## a-TiO₂ with a surface OH coverage of 4.1 per nm², reaction O-H* + Ru(EtCp)2 → O-Ru(EtCp)* + EtCpH (Ru(EtCp)2 = bis(ethylcyclopentadienyl)ruthenium) at a full inhibitor layer of acetylacetone (enol) (bound by Hacac + OH* → C5H7O2* + H2O; 2.0 per nm²), surface cell area 1.46 nm²
HSE06-D3(BJ)//r²SCAN+rVV10 results
remark: not checked against measurements; one patch of a glass that a learned potential made
energy of the adsorbed products relative to the separated reactants: 0.97 eV
reaction energy from the separated reactants to the separated products: 0.75 eV

## organosilicate glass (SiCOH) with two methyl groups to three Si (modelled as Si27C18O45H54), reaction Si-O + NH3 → Si-NH2 + H-O of one molecule with one Si-O bond, at one 1.63 Å bond picked as typical, with the attacked Si bonded to 3 O and 1 C, and the leaving O to 2 Si at an angle of 148° to the bond
r²SCAN+rVV10 results
remark: this method missed its lab check on reaction energies; the glass is a bond-switching model
reaction free energy ΔG (T = 25 °C, p = 1 bar for each gas): 1.08 eV
reaction free energy ΔG (T = 400 °C, p = 1 bar for each gas): 1.65 eV
reaction free energy ΔG (T = 900 °C, p = 1 bar for each gas): 2.36 eV

## sapphire (aluminum oxide), C interstitial defect (Cᵢ), charge +4, atom: C with 4 O at 1.37 to 1.43 Å and 2 Al at 2.18 to 2.24 Å, part of the defect
PBEsol ΔSCF on r²SCAN geometries results
remark: such values missed their lab check; metastable, as the same atoms form a lower defect; less sure, as charge may have moved towards the hole
C 1s core-level shift with respect to C_Al in the +1 charge state: 2.35 eV

## the gas-phase reaction HfCl(NH2)3 → Hf(NH2)3 + Cl
r²SCAN-D4//PBE0-D3(BJ) results
remark: not checked against measurements
bond dissociation enthalpy, ΔH_298: 527.1 kJ/mol

## HfRuP in P6̄2m, structure optimized with r2SCAN
r²SCAN with spin–orbit coupling results
ρ₀λ product along a (constant mean free path approximation): 34.3 ×10⁻¹⁶ Ω m²
product of bulk resistivity and electron mean free path for current along c, with constant mean free path: 8.11 ×10⁻¹⁶ Ω m²
ρ×λ figure of merit (constant mean free path, from the isotropic average of the conductivity tensor): 16.5 ×10⁻¹⁶ Ω m²

## amorphous InGaZnO4 of low density (5.24 g/cm³), Ga atom (bonded to 4 O; 3.39 Å from the defect) at interstitial H (charge -1; as H on metal; nearest metals Ga at 1.6 Å, Zn at 2.4 Å, Zn at 2.4 Å, Zn at 2.8 Å and In at 3.0 Å)
r²SCAN results
remark: such values missed their lab check; a learned potential made the glass; usually not the lowest form at this charge
⁷¹Ga quadrupolar coupling constant C_Q: 8.9 MHz
η (EFG): 0.14

## amorphous In-Ga oxide (In:Ga = 1:1), In atom (with a share of the trapped electrons; neighbours O at 2.15, 2.24, 2.24, 2.30 and 2.44 Å; nearest metal Ga at 2.68 Å; 2.86 Å from the defect) at interstitial H (charge -1; as a hydroxyl; nearest metals Ga at 2.4 Å, Ga at 2.5 Å, Ga at 2.5 Å, Ga at 2.8 Å and In at 2.9 Å)
LAK ΔSCF on r²SCAN geometries results
remark: not checked against measurements; a learned potential made the glass; it may ionize in a larger cell; metals trap two of the electrons, and in HSE06 such forms are almost never as stable as charge +1; includes a lasting rearrangement of the glass; without the cell's charged background, about 0.2 eV higher per unit of positive charge
XPS chemical shift ΔEb of the In 3d level relative to its mean in the defect-free film: -0.72 eV

## O₂ interstitial in amorphous In₂O₃, next to a cavity, relaxed structure at charge 0: triplet-state O₂, first O not metal-bound, second O bound to In at 2.54 Å, EF = EC, O₂ gas reference
HISS results
remark: a learned potential made the glass; not checked against measurements, and a related check on crystals missed; without dispersion; one site in one model
formation energy in charge state 0: 1.02 eV
formation energy in charge state -1: 0.08 eV
formation energy in charge state -2: -0.25 eV

## zinc-blende gallium(III) arsenide in F4̄3m, I substituting for As (IAs)
r²SCAN with HSE06 band edges results
remark: a further charge may be stable
most positive thermodynamically stable charge state: 2 e
lower end of the stable charge-state range: 0.00 e

## V_O near the SiO₂/Si(110) interface, depth 0.9 Å in a-SiO₂ from interface 2, site with 2 Si bonds, Fermi level at the Si valence-band maximum, referenced to O₂ molecules
r²SCAN results
remark: one site in one model; not checked against measurements
defect formation energy in charge state 0: 5.21 eV

## solid Si4O4Cl8 (SMILES Cl[Si]1(Cl)O[Si](Cl)(Cl)O[Si](Cl)(Cl)O[Si](Cl)(Cl)O1), molecular crystal, space group P-1, 1 formula unit per primitive cell
rev-vdW-DF2 results
mass per unit volume: 2.087 g/cm^3
lowest zone-centre optical phonon wavenumber: 36 cm-1

## 3C-silicon carbide in F4̄3m, P substituting for C (PC), in the q = +1 charge state
r²SCAN results
P–Si distance to the 4 nearest Si neighbors: 2.14 Å
longitudinal force constant ΦL(P–Si) for the 4 Si atoms nearest to P: 14.3 eV/Å²

## bare Cu(111), full inhibitor layer of methanethiol (bound by MeSH → CH3S* + ½ H2), 1.48 nm² cell, 6.1 molecules per nm²
rev-vdW-DF2//r²SCAN+rVV10 results
remark: r2SCAN+rVV10 missed its lab check on layers' densities and losses
reaction energy per molecule, averaged over the layer: -1.02 eV
reaction energy for returning the most weakly bound molecule to the layer: -1.03 eV

## atomic Al(ads) on the Al/Ru-terminated (110) plane of Os₂Al₃-type Ru₂Al₃, ideal truncation of the bulk crystal
PBEsol results
remark: the same calculation in r2SCAN missed its lab check on pure metals' adatoms; this ideal face wouldn't be stable in equilibrium; uses lower magnetic states in which it wasn't relaxed
Em (∥ [1̄10]): 1.11 eV

## formation of Pt(CH₂CHCH₂)₂(SiH₃)₂ from Pt(CH₂CHCH₂)₂ and Si₂H₆ by gas-phase oxidative addition
r²SCAN-D4//ωB97X-D3(BJ) results
remark: the same calculation in ωB97M-V missed its lab check on activation energies
activation enthalpy at 298 K relative to the separated reactants on the singlet surface: 35.7 kJ/mol

## zinc-blende cadmium sulphide in F4̄3m, N interstitial defect (Nᵢ), Δμi = 0 for all elements, relative to the elemental phases
rev-vdW-DF2 with HSE06 band edges results
remark: a lower state may be missing; not checked against measurements
formation energy ΔEf with the Fermi level at the center of the bandgap: 3.23 eV
ground-state defect charge for EF − EV = Eg/2: 1 e

## ZrO₂:Be (Pca2₁, 3.12% cation-site substitution, 1.56% of O sites vacant for charge balance), σ = 0, Zr₃₁BeO₆₃ SQS (one configuration), monodomain, direction 1 = longest axis, direction 3 = +P defined from the fluorite structure
r²SCAN+rVV10 results
remark: not checked against measurements
stiffness tensor element c11: 346 GPa
stiffness tensor element c22: 362 GPa
stiffness tensor element c33: 346 GPa
stiffness tensor element c23: 113 GPa
stiffness tensor element c13: 107 GPa
stiffness tensor element c12: 139 GPa

## gaseous YCl
ωB97M(2)//PBE0-D3(BJ) results
E(S = 1) − E(S = 0): 70.3 kJ/mol

## clean (0001) surface of ruthenium, reaction HfCp(NMe2)3 → Hf(C5H5)(NMe2)2* + NMe2* (HfCp(NMe2)3 = (cyclopentadienyl)tris(dimethylamido)hafnium) at a full inhibitor layer of butanoic acid (bound by nPrCOOH → C4H7O2* + ½ H2; 6.3 per nm²), surface cell area 1.57 nm²
optB88-vdW//r²SCAN+rVV10 results
remark: not checked against measurements; a surface atom is drawn up, over an unknown barrier; an inhibitor lifts off the surface, over an unknown barrier; from a constrained structure, not a true saddle; includes a rearrangement of the surface; its electronic state is in doubt; the inhibitors move aside, over an unknown barrier
transition-state energy referenced to the reactants at infinite separation: 5.14 eV
activation barrier from the adsorbed state: 5.95 eV
TS energy on the inhibited surface relative to that on the uninhibited surface, each at its best site: 6.84 eV

## the first transition state in the aqueous cleavage of the Ga-N bond of Ga(OH)2(H2O)-NHGa(OH)2(H2O) (a cluster model of GaN) by H2PO4⁻, 3 further explicit waters, etchant at 1 mol/L, a path on which the metal first binds the new group; at this point: Ga-O forms
B3LYP-D4/C-PCM results
d(Ga–N) for the bond to the leaving group: 1.955 Å
magnitude of the imaginary wavenumber: 58 cm-1
r(Ga–O, forming): 2.719 Å
bond angle between the attacking and departing groups: 75 °

## Rh–Pd pair (neutral atoms, isolated), lowest electronic state obtained, classical binary collision, repulsive part of the potential only, energy in the centre-of-mass frame
scalar-relativistic r²SCAN results
remark: not checked against measurements
momentum transfer cross-section σmt at a collision energy of 100 eV: 4.74 Å²
momentum transfer cross-section σmt at a collision energy of 300 eV: 3.10 Å²
momentum transfer cross-section σmt at a collision energy of 1000 eV: 1.82 Å²
momentum transfer cross-section σmt at a collision energy of 3000 eV: 1.00 Å²

## formation of HCl* and OH* from H₂O* and Cl* on the Si-terminated (011) facet of IrSi (unit cell with b < a < c)
harmonic transition-state theory on rev-vdW-DF2 results
remark: this method missed its lab check on barriers; only an estimate, as no saddle converged
log10 of the forward rate constant in s⁻¹ at 200 °C, per site at unit coverages: 8.6
log10 of the forward rate constant in s⁻¹ at 300 °C, per site at unit coverages: 9.4
log10 of the forward rate constant in s⁻¹ at 400 °C, per site at unit coverages: 9.9
300 °C reverse rate constant per site at unit coverages, log10(k/s⁻¹): 12.0

## pristine Mo(110) slab, band of the in-plane vibration of H bonded to three Mo (mixed with the up-and-down vibration of H bonded to three Mo; 2 modes per cell) at the reacting site after the step EtSH → SEt* + H* (EtSH dissociates at a bond to H), 1.1 nm² surface cell
rev-vdW-DF2 results
remark: not checked against measurements; the product may have lower forms
IR intensity per cell with the field normal to the surface: 0.2 km/mol

## wurtzite-type AlN with lanthanum substituted on 16.7% of the cation sites, (0001) film, biaxial strain ε = 0%, one quasi-random cation arrangement in an Al₄₀La₈N₄₈ cell
r²SCAN+rVV10 results
volumetric mass density: 4.183 g/cm^3
effective polar phonon frequency perpendicular to c: 522 cm-1
effective polar phonon frequency along c: 479 cm-1

## bare monoclinic HfO2(001), ordered monolayer of the carboxylic acid C12H24O2 (R-COOH → RCOO* + H*, R = undecyl, H* on a surface anion), 3.79 molecules per nm², 1 per cell
rev-vdW-DF2 results
remark: not checked against measurements; includes a rearrangement of the surface
SAM formation energy per molecule vs the unfunctionalized surface and gas-phase precursor (negative if exothermic): -3.24 eV
reaction energy per unit area relative to the uncoated surface and gas-phase molecules (negative = favorable): -12.3 eV/nm²

## Cu interstitial in a-TeO₂, net charge -1, mean of per-cell minimum-energy sites
r²SCAN results
remark: this method missed its lab check; a learned potential made the glass
minimum interatomic distance to Cu: 1.99 Å

## Si(100)-(2×1), with one Br on each dimer atom, one impact of a neutral 15 eV Ar atom, incident along the normal, aimed at a point 0.1 Å from the highest atom, which is Br, on a line that passes 0.10 Å from Br 2.1 Å above the top and 0.70 Å from Si at the top, slab at 0 K, at the moment of the greatest force on the projectile
r²SCAN+rVV10 on r²SCAN geometries results
remark: not checked against measurements; one trajectory, not a mean
system potential energy measured from that of the unperturbed target and the free projectile: 10.67 eV

## non-crystalline In–Ga–Zn oxide with [In]:[Ga]:[Zn] = 2:1:1, In atom (bonded to 5 O and 1 H; to 6 O without the defect; 1.94 Å from the defect) at an O vacancy holding two H (charge +2; as one H on metal and a hydroxyl; the missing O was bonded to 3 In; nearest metals In at 1.9 Å, In at 2.1 Å, In at 2.3 Å, In at 3.1 Å and Ga at 3.3 Å)
r²SCAN results
remark: such values missed their lab check, which had only other elements; a learned potential made the glass
QCC C_Q for In-115: 82 MHz
η (EFG): 0.64

## alpha-cristobalite SiO₂ (101) surface, single silanol coverage 4.9 /nm², reaction O-SiH(NMe2)2* + H2O + H2O → O-SiH(NMe2)(OH)* + HNMe2 + H2O (co-reactant's ligand exchange; following O-H* + SiH(NMe2)3 → O-SiH(NMe2)2* + HNMe2; the grafted Si is bonded to one O of the surface), 1.63 nm² supercell
HSE06-D3(BJ)//r²SCAN+rVV10 results
remark: not checked against measurements
coadsorption energy Eco-ads of both molecules before they react, negative if bound: -1.31 eV
reaction energy from separated reactants to separated products: -0.11 eV
energy of the separated products relative to the separated reactants, at the best site found: -0.47 eV
reaction energy excluding product desorption (separated reactants to adsorbed products): -1.09 eV
total E_des of the two product gases: 0.98 eV

## the gas-phase reaction HfCp2Cl2 + H2O → HfCp2Cl(OH) + HCl
transition-state theory on CCSD(T)//PBE0-D3(BJ) results
remark: not checked against measurements; the saddle lies below the separated products; the barrier from the reactants' complex may be much higher
log10 of the pseudo-first-order rate coefficient (s⁻¹) at 200 °C under 100 Pa of the co-reactant: -1.8
log10 of the pseudo-first-order rate coefficient (s⁻¹) at 300 °C under 100 Pa of the co-reactant: -1.1
log10 of the pseudo-first-order rate coefficient (s⁻¹) at 400 °C under 100 Pa of the co-reactant: -0.6

## amorphous WO3 with 4.1 OH per nm² (a model of tungsten's native oxide), reaction RuCpEt(CO)2 → Ru(C5H5)(CO)2* + Et* (RuCpEt(CO)2 = dicarbonyl(cyclopentadienyl)(ethyl)ruthenium), 1.46 nm² cell, gas at 10 Pa
transition-state theory on rev-vdW-DF2//r²SCAN+rVV10 results
remark: this method missed its lab check on sticking probabilities; from a constrained structure, not a true saddle; one patch of a glass that a learned potential made; with estimated vibrations
common logarithm of the forward reaction rate coefficient (per second, from the adsorbed state) at 250 °C: 5.6

## surface reaction Rh(CH₂CHCH₂)₃_ads → Rh(CH₂CHCH₂)₂_ads + CH₂CHCH₂_ads on Rh(111) with an O precoverage of 5.1 × 10¹⁴ atoms/cm², supercell area of 1.57 nm²
harmonic transition-state theory on optB88-vdW//rev-vdW-DF2 results
remark: the same calculation in rev-vdW-DF2 missed its lab check on clean surfaces' barriers; only an estimate, as no saddle converged; may be too fast, as any rise to the separated fragments isn't counted
200 °C forward rate constant, log10(k/s⁻¹): 7.8
300 °C forward rate constant, log10(k/s⁻¹): 8.6
400 °C forward rate constant, log10(k/s⁻¹): 9.2